Simulation summary

sodium iodide (NaI) (No. 225) by r2SCAN+rVV10 → vibrational free energy (50 K) 16 meV/atom, vibrational free energy (100 K) 8 meV/atom, vibrational free energy (200 K) -24 meV/atom, vibrational free energy (298 K) -67 meV/atom, vibrational free energy (600 K) -245 meV/atom, vibrational free energy (1000 K) -541 meV/atom
MgV4O8 (No. 6) by r2SCAN+U and HSE06 → elastic constant (C44) 81.5 GPa, elastic constant (C55) 53.8 GPa, elastic constant (C66) 71.6 GPa, elastic constant (C15) 29.3 GPa, elastic constant (C25) 27.0 GPa, elastic constant (C35) 56.6 GPa